Calculated properties

r2SCAN predicts that ZrCoIrSn (F-43m) has a formation energy of -0.59 eV atom⁻¹.

r2SCAN predicts that Y₄N₃ (yttrium nitride) (I4/mmm, tetragonal) has a formation energy of -1.61 eV atom⁻¹.

r2SCAN+rVV10 predicts that Ca2PbCl6 (P-31m) has a formation energy of -2.32 eV atom⁻¹.

r2SCAN+rVV10 gives GaBi₃ intermetallic (Pm3̄m, cubic) a formation energy of 0.22 eV atom⁻¹.